formula & symmetry & measured & theory & result \\
\hline
wolframite-type NiMoO4 & P2/c & NiMoO4 (C2/m): formation enthalpy -1.816 eV/atom (298 K) & DFT (r2SCAN) & formation energy -1.84 eV per atom \\
příbramite (copper antimony diselenide) & - & optical gap 1.05 eV & hybrid DFT (HSE06) & theoretical minimum direct band gap 0.73 eV; theoretical E_g^SOC 0.60 eV \\